{"formula": "CrWO4", "sg": "Cmmm, orthorhombic", "case": "+1% uniaxial strain along [001]", "xc": "PBE", "net magnetic moment μ [μ_B/atom]": 0.00}
{"formula": "InCu2Co", "sg": "P2/m, monoclinic", "case": "on the lattice of CoCu2Al", "xc": "revTPSS", "net magnetic moment μ [μ_B/atom]": 0.00}
{"formula": "Fe5Co3Mn2", "sg": "P4/mmm", "xc": "r²SCAN", "net magnetic moment μ [μ_B/atom]": 2.05}
{"formula": "Cr2NiFe3O8", "sg": "C2/m, monoclinic", "xc": "PBE+U", "net magnetic moment μ [μ_B/atom]": 0.29}
{"formula": "VCl", "sg": "Fm-3m, cubic", "xc": "LDA", "remark": "not the ground state", "net magnetic moment μ [μ_B/atom]": 1.40}
{"formula": "SnMnCu2", "sg": "Cmcm, orthorhombic", "case": "-2.25% biaxial strain in the (100) plane, other dimensions held", "expt.": "unstrained SnMnCu2 (L2_1, Fm-3m): saturation moment per atom = 1.03 μB", "xc": "r²SCAN", "net magnetic moment μ [μ_B/atom]": 0.96}
{"formula": "CoRu3", "sg": "Pmm2, orthorhombic", "xc": "PBEsol", "net magnetic moment μ [μ_B/atom]": 0.08}
{"formula": "Al5Cu3Co", "sg": "P2/m, monoclinic", "case": "at 6 GPa", "xc": "PBEsol", "net magnetic moment μ [μ_B/atom]": 0.01}
{"formula": "CsCl-type FeCo", "expt.": "saturation moment per atom = 2.5 μB (ordered CsCl type, 298 K, atomically ordered, approximate value)", "xc": "LAK", "net magnetic moment μ [μ_B/atom]": 2.44}
{"formula": "MoK3Br6", "sg": "Fm-3m, cubic", "xc": "r²SCAN", "net magnetic moment μ [μ_B/atom]": 0.30}
{"formula": "Cr2Ti2ZrN5", "sg": "R3m, rhombohedral", "xc": "r²SCAN", "remark": "doubtful", "net magnetic moment μ [μ_B/atom]": 0.45}
{"formula": "CoMnAs4", "sg": "P2/m, monoclinic", "case": "-1% biaxial strain in the (001) plane", "xc": "LDA", "net magnetic moment μ [μ_B/atom]": 0.12}